First-principles data

r²SCAN gives rhombohedral VInO<sub>2</sub> (R-3m, No. 166) a volume of 13.0 Å³/atom.
GGA-PBEsol gives Sc2Ag4Cu2B (I4/mmm) a N(E) within ~0.2 eV of E<sub>F</sub> of 0.734 states/eV per atom.
rVV10 gives monoclinic In<sub>2</sub>Ga<sub>2</sub>S<sub>3</sub>Se (Cm, No. 8) ((100) biaxial strain, ε = +2%) a volume of 26.4 Å³/atom.
LDA predicts that SrInN (P4/nmm) has a lowest zone-centre optic mode frequency (negative when imaginary) of 91.96 cm⁻¹.